{"formula": "SnGe₂Se₂Te (100) surface", "sg": "Cmc2₁", "case": "8.7 Å thin film", "xc": "LDA", "VBM depth below vacuum [eV]": 4.88}
{"formula": "SrSnS2", "sg": "Pmn21", "case": "(100) surface, 10.4 Å film", "xc": "HLE17", "VBM depth below vacuum [eV]": 4.85}